First-principles data

Q: What does HSE06 on r2SCAN geometries give for an In atom (bonded to 5 O and 1 H; to 6 O without the defect; 2.04 Å from the defect) at an O vacancy holding two H (charge 0; as two H on metals; the missing O was bonded to 2 In and 1 Zn; nearest metals Zn at 2.0 Å, In at 2.2 Å, In at 2.5 Å, Zn at 2.7 Å and In at 3.5 Å) in amorphous In-Zn-O with In:Zn = 5:1 (remark: such values missed their lab check, which had only other elements; a learned potential made the glass; includes a lasting rearrangement of the glass)?
A: The quadrupole coupling C_Q of ¹¹⁵In is -131 MHz.